CdAsP (Pna2_1) by DD-r2SCANH with spin-orbit coupling -> difference between the lowest direct and fundamental band gaps (E_dir − E_g) in DD-r2SCANH 0.12 eV
InSn2Br5 (I4/mcm) by DD-r2SCANH with spin-orbit coupling -> difference between the lowest direct and fundamental band gaps (E_dir − E_g) in DD-r2SCANH 0.10 eV
TeSe4 (Cc) by DD-r2SCANH with spin-orbit coupling -> difference between the lowest direct and fundamental band gaps (E_dir − E_g) in DD-r2SCANH 0.01 eV
Mg2OsH6 (Fm-3m) by DD-r2SCANH with spin-orbit coupling -> difference between the lowest direct and fundamental band gaps (E_dir − E_g) in DD-r2SCANH 0.01 eV